Calculated properties

Compound; Space group; Case; Theory; Remark; Result
Ac4O4Br3Cl; I4mm; -; PBEsol; -; mean electron mass 0.49 m_e
Sc6Bi2Se11S; Pm; -; r²SCAN; -; volume 24.1 Å³/atom
B4CO4 (110) surface; I-4; slab thickness = 8.1 Å; PBEsol; -; electron affinity 3.03 eV
In5S7 (110) surface; C2/m; slab thickness = 10.8 Å; PBEsol+D3(BJ); -; work function 5.28 eV
Ba3In2O4S2; I4/mmm; -; PBEsol; -; "elastic constant C13 33.87 GPa; elastic constant C33 105.5 GPa; elastic constant C44 24.97 GPa; Poisson's ratio (Hill average) 0.304; longitudinal speed of sound in a polycrystal 4.487 km/s; transverse speed of sound in a polycrystal 2.380 km/s"
Ni6GeTe2; I4mm; (100) surface, 3.7 Å film; HSE06; -; density of states within about 0.2 eV of the Fermi level 0.409 states/eV per atom
AgAsO3; C2/m; (110) surface, 16.3 Å film; LDA; -; electron affinity 6.21 eV
Hf2OZr (110) surface; Pnna; slab thickness = 9.4 Å; MS1; doubtful: it includes the strain energy of another functional's geometry; surface energy 2.08 J/m2
ordered WSe0.25S1.75; Cm; -; r²SCAN+D3(BJ); -; calculated band gap 1.10 eV
Cl3FrTl2 (100) surface; I4/mmm; slab thickness = 4.7 Å; HSE06; -; calculated band gap 4.57 eV
Cs2MgCdAs2; P-4m2; -; r²SCAN; -; "lattice constant a 4.642 Å; lattice constant c 8.772 Å; density 4.853 g/cm³; mean distance to the nearest neighbour 3.063 Å; mean distance from As to its 4 nearest neighbours 2.775 Å"
CuAgCr2Sn2Se8; Imm2; -; LDA; -; net moment 0.42 μB/atom
beta-MoSi2; P6222; Pb substituting for Si, 1 in 18; PBEsol; -; substitution energy 3.72 eV
Sc6MnBi2; P-62m; Si substituting for Bi, 25% Si; LDA; -; "density of states within about 0.4 eV of the Fermi level 0.947 states/eV per atom; spin polarisation near the Fermi level -2.09 %; net spin moment of the cell 0.259 μB; largest spin moment on one atom 0.548 μB"
CdHg6S5SeTe; Cm; -; CAM-B3LYP; -; calculated band gap 2.23 eV
As2Ni7Ta (100) surface; I4/mmm; slab thickness = 3.7 Å; SOGGA; -; density of states within about 0.2 eV of the Fermi level 0.706 states/eV per atom
Al6FeGa2 (10-10) surface; P-62m; slab thickness = 6.1 Å; MS-B86bl; -; work function 4.15 eV
Br2I2OW; C2/m; S_Br, x_S = 25%; r²SCAN+rVV10; -; "lattice constant a 13.28 Å; lattice constant b 3.735 Å; lattice constant c 9.046 Å; mean distance from the doped site to its nearest neighbour 2.126 Å; change in volume per atom -1.716 %"
HfZrAg2; -; (110) film, about 7 Å thick, with Nb for the outermost Zr; PBEsol; -; calculated band gap 0.00 eV
BaGa6Ir; P4/mmm; neutral V_Ga (next to 5 Ga), vs. pure elements, 32 atoms/cell; BEEF-vdW; doubtful: it includes the strain energy of another functional's geometry; defect formation energy 0.99 eV
ordered CaLaAl0.5Ga0.5S4; Pm; -; r²SCAN; -; energy of formation -1.94 eV/atom
MgHgO2; R-3m; Bi substituting for Hg, 1 in 13; r²SCAN; -; "lattice constant a 3.210 Å; lattice constant c 18.07 Å; mean distance from the doped site to its 2 nearest neighbours 2.096 Å; change in volume per atom 1.017 %"
CdI6Pb2; P-31m; sheet, layer number N = 1; r²SCAN+D3(BJ); -; cleavage energy 0.17 J/m2
ordered In0.25Al0.75P0.5Sb0.25As0.25; Cm; -; r²SCAN; -; energy of formation -0.49 eV/atom